DFT results

bare (001) surface of the monoclinic polymorph of ZrO2, ordered monolayer of C6H6O (R-OH → RO* + H*, R = phenyl, H* on a surface anion), grafting density 3.73 molecules/nm², 1 per simulation cell by r²SCAN+rVV10 on rev-vdW-DF2 geometries (remark: not checked against measurements; the surface may rebuild to a lower form) -> energy of reaction per attached molecule starting from the unfunctionalised substrate and the gas (negative if downhill) -2.31 eV
Zn(C2H5)2 on the (0001) surface of ruthenium precovered with 4.9 C2H5 species per nm², A = 1.02 nm² by RPBE//rev-vdW-DF2 (remark: the same calculation in rev-vdW-DF2 missed its lab check on clean surfaces; an adsorbed state may be short-lived; the layer has a lower arrangement that the search missed; the search may have missed a lower arrangement of the layer) -> adsorption energy E_ads (negative = bound) 0.89 eV
monoclinic HfO2 (P21/c), N on O's site next to Sc on Hf's site, charge -1, spin 1/2, on the O site with 4 Hf at a mean 2.20 Å, about C1 symmetry, nucleus: Sc with 6 O at 2.02 to 2.24 Å and 1 N at 2.53 Å, part of the defect, 2.53 Å from the atom with the most spin by DD-PBE0 on HSE06 geometries (remark: this charge is never the stable one) -> ∫(ρ↑ − ρ↓) dV over the atom's Voronoi cell 0.026 electrons
Al (aluminum) (Fm-3m), palladium atoms randomly occupying aluminum lattice sites, concentration of 2.9 per 100 host sites by LDA on PBEsol geometries -> density of states at the Fermi level 0.40 states/(eV atom)
amorphous In-Ga mixed oxide with a molar In-to-Ga ratio of 1:5, Ga atom (bonded to 4 O; 4.00 Å from the defect) at an O vacancy (charge +2; the missing O was bonded to 3 Ga; nearest metals Ga at 1.4 Å, Ga at 2.2 Å, Ga at 2.4 Å, Ga at 3.4 Å and Ga at 3.5 Å) by HSE06 on r²SCAN geometries (remark: such values missed their lab check; a learned potential made the glass; the structure isn't a minimum in HSE06; includes a lasting rearrangement of the glass) -> gallium-71 quadrupolar coupling C_Q 29.1 MHz
amorphous In-Ga mixed oxide with a molar In-to-Ga ratio of 2:1, O atom (bonded to 2 In and 1 Ga; 3.49 Å from the defect) at an O vacancy holding one H (charge -1; as H on metal; the missing O was bonded to 4 In; nearest metals In at 2.0 Å, In at 2.2 Å, In at 2.4 Å, In at 2.6 Å and Ga at 3.4 Å) by HSE06 on r²SCAN geometries (remark: such values missed their lab check; a learned potential made the glass; it may ionize in a larger cell; metals trap two of the electrons, and in HSE06 such forms are almost never as stable as charge +1; includes a lasting rearrangement of the glass) -> oxygen-17 quadrupolar coupling C_Q 3.63 MHz
wurtzite AlN (P63mc), Be on Al's site next to Zn on Al's site, charge -1, spin 1/2, about Cs symmetry, nucleus: N with 1 Be at 1.81 Å, 2 Al at 1.90 Å and 1 Zn at 2.24 Å, with the most spin by HSE06 hybrid DFT -> smallest-magnitude principal value of the ¹⁴N hyperfine tensor -13.2 MHz, nitrogen-14 hyperfine interaction tensor eigenvalue with the middle absolute value -13.3 MHz, ¹⁴N hyperfine A-tensor eigenvalue with the largest absolute value 79.2 MHz, core contribution to A_iso(¹⁴N) -30.7 MHz
the reaction 1/2 [Cu(Me-amd)]2(g) + Zn(C2H5)2(g) → Cu(s) + Zn(Me-amd)(C2H5)(g) + 1/2 C2H4(g) + 1/2 C2H6(g), Me-amd: N,N'-dimethylacetamidinate by optB88-vdW//rev-vdW-DF2 (remark: this method missed its lab check, putting depositions too far uphill) -> ΔE_el for the reaction -0.77 eV, free energy of reaction, ΔG_r, at 200 °C and a partial pressure of 1 bar for each gas -1.26 eV, free energy of reaction, ΔG_r, at 300 °C and a partial pressure of 1 bar for each gas -1.36 eV, free energy of reaction, ΔG_r, at 400 °C and a partial pressure of 1 bar for each gas -1.45 eV
reaction ScCp3* → Sc(cyclo[CCHCHCHCH])Cp2* + H* on Al/Sc-terminated Al3Sc(111) precovered with 6.9 H per nm², A = 2.03 nm² by r²SCAN+rVV10//rev-vdW-DF2 (remark: the same calculation in rev-vdW-DF2 missed its lab check on clean surfaces' barriers; the surface itself rearranges; the search may have missed a lower arrangement of the layer; any barrier to entering the layer is left out; only an estimate, as no saddle converged) -> transition-state energy relative to the gas-phase reactant -0.23 eV
clean Ag(111), surface Ag atom (bonded to H and 9 Ag; 0.1 Å above the adsorbate-free surface's top heavy atom; one of 2 alike) beside the adsorbed product of the step N2H4 → NHNH2* + H* (N2H4 dissociates at a bond to H), areal coverage of 0.87 per square nanometer by r²SCAN+rVV10 (remark: the product may have lower forms) -> length of the Ag–H bond 1.90 Å, min. Ag-Ag bond distance 2.83 Å, upper end of the Ag–Ag bond-length range 2.94 Å
amorphous In-Ga-Zn-O (In:Ga:Zn = 2:3:1), O atom (bonded to 2 In and 2 Zn; 3.99 Å from the defect) at an O vacancy (charge +2; the missing O was bonded to 1 In, 2 Ga and 1 Zn; nearest metals Zn at 2.2 Å, Ga at 2.3 Å, Ga at 2.3 Å, In at 2.5 Å and Ga at 3.3 Å) by LAK on r²SCAN geometries (remark: such values missed their lab check; a learned potential made the glass; includes a lasting rearrangement of the glass) -> oxygen-17 quadrupolar coupling C_Q 0.80 MHz
reaction AlCpCl* → AlCl* + (Cp)* on Al-terminated Ni2Al3(10-11) by r²SCAN+rVV10//rev-vdW-DF2 (remark: this method puts whole depositions too far uphill) -> energy change of the surface reaction, each species adsorbed on its own -0.62 eV